DFT results

At the LDA (VWN) level, a neutral Al monovacancy in AlMg3B8 (P6/mmm) (48 atoms/cell) shows a density of states within about 0.4 eV of the Fermi energy of 0.223 states/eV per atom. At the r2SCAN level, a neutral Co monovacancy in Pt2CoZr (P4/mmm) (32 atoms/cell) shows a density of states within about 0.4 eV of the Fermi energy of 0.398 states/eV per atom, a spin polarisation near the Fermi level of -53.49 %, a net spin magnetization integrated over the cell of 6.252 μB and a max. atomic spin moment ms of 1.433 μB.